Simulation summary

compound & symmetry & theory & lattice parameter along the a axis [Å] & lattice constant c [Å] & theoretical density [g cm⁻³] & mean nearest-neighbor separation [Å] \\
\hline
Pt2Ni3Sn4 & P3m1 & r²SCAN & 4.165 & 10.45 & 11.02 & 2.573 \\